Within MACE-MPA-0+D3(BJ) (machine-learned potential), Bi4P2Se3 in P-3m1 is found to have a second-order elastic constant C44 of 20.41 GPa and an isotropic Poisson ratio (VRH) of 0.345.
Cu3PtMg4 in P4/mmm was studied in SevenNet-0 (machine-learned potential), where its second-order elastic constant C44 equals 46.37 GPa, its isotropic Poisson ratio (VRH) equals 0.390, its longitudinal sound velocity v_l (polycrystalline) equals 4.104 km s⁻¹, its transverse wave speed c_T in a polycrystalline solid equals 1.740 km s⁻¹ and its elastic-constant Debye temperature T_D equals 233.8 K.
Within PET-OMat-S (machine-learned potential), Ta3Co3Cu4 in P3m1 is found to have a second-order elastic constant C44 of 44.62 GPa and an isotropic Poisson ratio (VRH) of 0.419.
ordered Hg0.4Zn0.6S in R3m was studied in Stillinger-Weber (force field), where its second-order elastic constant C44 equals 22.37 GPa, its isotropic Poisson ratio (VRH) equals 0.356, its longitudinal sound velocity v_l (polycrystalline) equals 4.638 km s⁻¹, its transverse wave speed c_T in a polycrystalline solid equals 2.195 km s⁻¹ and its elastic-constant Debye temperature T_D equals 263.2 K.
PdOsSc2 in P4/mmm (at the lattice parameters of Sc2OsNi) was studied in PET-OMat-S (machine-learned potential), where its second-order elastic constant C44 equals 68.02 GPa, its isotropic Poisson ratio (VRH) equals 0.314, its longitudinal sound velocity v_l (polycrystalline) equals 5.192 km s⁻¹, its transverse wave speed c_T in a polycrystalline solid equals 2.705 km s⁻¹ and its elastic-constant Debye temperature T_D equals 354.9 K.
SrIrAlO6 in P-31c was studied in SevenNet-0 (machine-learned potential), where its second-order elastic constant C44 equals 30.21 GPa, its isotropic Poisson ratio (VRH) equals 0.336, its longitudinal sound velocity v_l (polycrystalline) equals 4.692 km s⁻¹, its transverse wave speed c_T in a polycrystalline solid equals 2.332 km s⁻¹ and its elastic-constant Debye temperature T_D equals 327.1 K.
ordered Al0.2In0.8Sb0.6As0.4 in R3m was studied in PET-OMat-S (machine-learned potential), where its second-order elastic constant C44 equals 18.52 GPa, its isotropic Poisson ratio (VRH) equals 0.296, its Vickers hardness predicted by an empirical model equals 3.105 GPa, its longitudinal sound velocity v_l (polycrystalline) equals 3.719 km s⁻¹, its transverse wave speed c_T in a polycrystalline solid equals 2.003 km s⁻¹ and its elastic-constant Debye temperature T_D equals 208.7 K.
Within PET-MAD-S 1.6 (machine-learned potential), AgCaTeF in P4/nmm is found to have a second-order elastic constant C44 of 26.62 GPa, an isotropic Poisson ratio (VRH) of 0.317, a longitudinal sound velocity v_l (polycrystalline) of 3.935 km s⁻¹, a transverse wave speed c_T in a polycrystalline solid of 2.036 km s⁻¹ and an elastic-constant Debye temperature T_D of 246.2 K.
KScSSe in R3m was studied in SevenNet-l3i5 (machine-learned potential), where its second-order elastic constant C44 equals 26.41 GPa, its isotropic Poisson ratio (VRH) equals 0.261, its longitudinal sound velocity v_l (polycrystalline) equals 4.973 km s⁻¹, its transverse wave speed c_T in a polycrystalline solid equals 2.830 km s⁻¹ and its elastic-constant Debye temperature T_D equals 321.6 K.
Within EAM (force field), Ni3Co in I4/mmm is found to have a second-order elastic constant C44 of 118.8 GPa, an isotropic Poisson ratio (VRH) of 0.307, a longitudinal sound velocity v_l (polycrystalline) of 5.666 km s⁻¹, a transverse wave speed c_T in a polycrystalline solid of 2.991 km s⁻¹ and an elastic-constant Debye temperature T_D of 448.1 K.
Hf6NO in R-3 was studied in SevenNet-0 (machine-learned potential), where its second-order elastic constant C44 equals 39.54 GPa, its isotropic Poisson ratio (VRH) equals 0.365, its longitudinal sound velocity v_l (polycrystalline) equals 3.667 km s⁻¹, its transverse wave speed c_T in a polycrystalline solid equals 1.688 km s⁻¹ and its elastic-constant Debye temperature T_D equals 217.9 K.
MgRaPH in P3m1 was studied in PET-MAD-S 1.6 (machine-learned potential), where its second-order elastic constant C44 equals 21.35 GPa, its isotropic Poisson ratio (VRH) equals 0.308, its longitudinal sound velocity v_l (polycrystalline) equals 3.679 km s⁻¹, its transverse wave speed c_T in a polycrystalline solid equals 1.936 km s⁻¹ and its elastic-constant Debye temperature T_D equals 224.8 K.